Formula; Symmetry; System; Functional; Result
Ba2FeTaO6; Fm-3m; ion: H, by: interstitial, directions: 3; r2SCAN+U (on a learned potential's structures, which DFT didn't relax again where its forces were small, with any size correction from that potential's own relaxations); migration energy Em for 3D diffusion of H_i 0.65 eV
hexagonal Rh2HfSn intermetallic; P63/mmc; (10-13) face; DFT (r2SCAN); E_surf 1.6 J/m^2
Cs2Li2HfS4; P42/mcm; -; DFT (r2SCAN); calculated E_gap 3.5 eV
triclinic NbSbO5; P-1; neutral O monovacancy (V_{O}); DFT (r2SCAN); total magnetic moment difference (cell with one vacancy minus perfect cell) 0.00 μB